First-principles data

Compound  Symmetry  System  Functional  Remark  Result
gas-phase proton-transfer reaction BCl$_{2}$OCH$_{3}$ + CH$_{3}$OH → BCl(OCH$_{3}$)$_{2}$ + HCl  -  -  PBE0-D3(BJ)//ωB97X-D3(BJ)  -  reaction enthalpy at 298 K -50.1 kJ/mol
wurtzite aluminum nitride  #186  complex formed by a vacancy on the Al sublattice and a Zr substitutional on Al, charge -1, spin 1/2, about C1 symmetry, nucleus: Al with 4 N at 1.88 to 1.90 Å, 4.6 Å from the atom with the most spin  HSE06  the isotropic part lacks core polarization  isotropic ²⁷Al hyperfine coupling a 5.40 MHz; axial ²⁷Al hyperfine coupling b (A∥ = a + 2b) 1.11 MHz
monoclinic (P21/c) HfO2 with Nd on 6.25% of the cation sites and compensating vacancies on 1.56% of the O sites  -  clamped to the polar phase's (111) plane at +2% biaxial strain, in its own lowest orientation, one quasi-random Hf30Nd2O63 cell  r²SCAN  not checked against measurements  energy relative to the polar Pca21 film -7.2 meV per formula unit
hydroxylated α-Al2O3(0001), with 15.3 bridging OH per nm²  -  band of the O-H stretch of hydrogen-bonded OH bonded to two Al (the lower in wavenumber of 2 such; one mode per cell) at the reacting site after the step O-H* + O-HfCl3* → (O)2HfCl2* + HCl (earlier: HfCl4 binds at O-H and loses Cl as HCl), 1.4 nm² cell  r2SCAN+rVV10  such values missed their lab check in r2SCAN+rVV10; the product may have lower forms  harmonic wavenumber 3608 cm-1; harmonic wavenumber with D in place of H 2628 cm-1
heavily doped ZnSe (F-43m) with 3.12% substitution of Se by I ([I] = 6.9×10²⁰ cm⁻³)  -  neutral dopants in a periodic supercell, undoped r2SCAN lattice parameters, without SOC  HSE06 on r2SCAN geometries  not checked against measurements; the sampled k-points may miss some valleys  Fermi level above the conduction band edge (undoped host with as many electrons in jellium) 1.217 eV
gaseous MnH(CO)3  -  name: tricarbonylhydridomanganese  binary-encounter-Bethe (BEB) theory on G0W0 levels//ωB97X-D3(BJ)  not checked against measurements; a ground state's spin is unsure  total electron-impact ionization cross section at 50 eV 12.1 Å²; total electron-impact ionization cross section at 70 eV 13.4 Å²; total electron-impact ionization cross section at 100 eV 13.8 Å²; total electron-impact ionization cross section at 200 eV 12.0 Å²; total electron-impact ionization cross section at 500 eV 7.62 Å²; total electron-impact ionization cross section at 1000 eV 4.79 Å²
4H-SiC  P63mc  O on C's site next to a vacancy of C, on the hexagonal site of C and the quasi-cubic site of C, net spin 1 μB at charge +1 and 0 μB at charge 0  DD-r2SCAN  -  mass-weighted displacement ΔQ between the charge states (+1/0) 1.32 amu^½ Å; largest displacement of an atom between the charge states (+1/0) 0.20 Å
*AlFI → *AlI + *F on Ni$_{2}$Al$_{3}$(10-11) (Al-terminated)  -  -  r2SCAN+rVV10//rev-vdW-DF2  this method puts whole depositions too far uphill  reaction energy (each species adsorbed separately) -0.42 eV